Simulation summary

| compound | space group | system | method | result |
|---|---|---|---|---|
| trigonal InGa2N2As | #156 | pressure: 15 GPa | HSE06 hybrid DFT | theoretical band gap Eg 0.0 eV |
| orthorhombic CrIr2Zn | #65 | - | LAK | DOS near EF (about ±0.4 eV) 0.673 states/eV per atom |
| orthorhombic Nb3CuAu2Zn6 | #65 | -3.6% [010] uniaxial strain | r2SCAN meta-GGA | V/N 15 A^3/atom |
| rhombohedral HgIn4Sb4S | #160 | - | DFT (PBEsol) | E_f -0.1 eV/atom |